Computed values

Formula & Symmetry & measured & Theory & Remark & Calculated band gap [eV] \\
\hline
LaCoNi4 & Cmmm & - & DFT-r2SCAN & - & 0.0 \\
TiP₄O₁₂ & #60 & - & DFT-HSE06 & - & 4.6 \\
SnAg₂Te₂S & #36 & - & DFT-HSE06 & - & 0.6 \\
chalcopyrite MgGeP₂ & - & MgGeP2 (sphalerite, F-43m): band gap 2.0 eV & DFT-HSE06 & - & 2.1 \\
Sr₃Ge₂As₄ & #15 & - & DFT-r2SCAN & - & 1.0 \\
MoW₇Rh₁₆O₄₈ & #69 & - & DFT-r2SCAN & - & 0.0 \\
AlCdAsTe & #160 & - & G0W0 with spin-orbit coupling & - & 1.2 \\
η-Ta₂N₃ & - & - & DFT-PBEsol & - & 0.0 \\
Zr₆Bi₇PrO₂₄ & #1 & - & DFT-HSE06 & 4f levels left out & 4.0 \\
Ti₃MgN₄ & #65 & - & DFT-HSE06 & - & 0.0 \\
CsI₄ & #14 & - & G0W0 with spin-orbit coupling & - & 3.0 \\
HfSnS3 & Pnma & - & HSE06+D3 & - & 1.4 \\
LuTaO4 & P2/c & - & DFT-HSE06 & - & 6.0 \\
WMg₃O₆ & #148 & - & DFT-HSE06 & - & 4.8 \\
Ta₈Mg₁₅SrN₂₄ & #1 & - & r2SCANh & - & 4.1 \\
rocksalt MgO & - & band gap 7.8 eV (magnesia) & an optimally tuned hybrid & - & 8.2 \\